Calculated properties

When CdTm₂S₄ thiospinel is calculated with DFT (r2SCAN), the field gradient Vzz (Cd) is 0.00 ×10²¹ V/m², the field gradient Vzz (S) is 5.60 ×10²¹ V/m², the field gradient's asymmetry (S) is 0.00, the quadrupole coupling size (S) is 9.40 MHz and the highest NQR line (S) is 4.70 MHz.